ScRhNiZn (space group F-43m, #216), Fe substituting for Ni, 1 in 8 / HSEsol / electronic density of states near the Fermi level (within about 0.4 eV) 0.223 states/eV per atom
CuSbAs<sub>2</sub> (space group I-42d, #122), Sn substituting for Sb, 1 in 8 / optPBE-vdW / electronic density of states near the Fermi level (within about 0.4 eV) 0.211 states/eV per atom
Y<sub>6</sub>TaO<sub>12</sub> (space group R-3, #148) / GGA-PBEsol / electronic density of states near the Fermi level (within about 0.4 eV) 0.553 states/eV per atom / modulus of rigidity (Hill average) 65.69 GPa / Young's modulus (Voigt–Reuss–Hill average) 173.5 GPa / elastic constant C<sub>11</sub> 256.1 GPa / elastic constant C<sub>12</sub> 131.3 GPa / elastic constant C<sub>13</sub> 99.62 GPa
HfPt<sub>2</sub>Si<sub>2</sub> (space group I4/mmm, #139), neutral Hf vacancy, 25-atom cell / r²SCAN / mean outward relaxation of the nearest neighbours around the defect 0.016 Å / maximum host-atom displacement 0.158 Å